Calculated properties

Within PBE, HfSnSi2O8 [P1, no. 1] is found to have a mean electron effective mass of 0.95 m_e.
Within revPBE, a neutral Ge-site vacancy (V_Ge) (site 5 of 6) in ordered Si0.5Ge0.5 [Cm, no. 8] (36-site supercell) (remark: doubtful) is found to have a net spin moment of the cell of 0.204 μB and a largest spin moment on one atom of 0.043 μB.
NiIr3 [Pm-3m, no. 221] was studied in SevenNet-l3i5 (machine-learned potential), where its formation energy equals 0.02 eV/atom.
Within PBE, a neutral Pt-on-Mn antisite defect (Pt_Mn) in L12 MnPt3 [Pm-3m, no. 221] (32-site supercell) is found to have a density of states within about 0.4 eV of the Fermi level of 0.939 states/eV per atom, a spin polarisation near the Fermi level of 17.90 %, a net spin moment of the cell of 29.95 μB and a largest spin moment on one atom of 3.833 μB.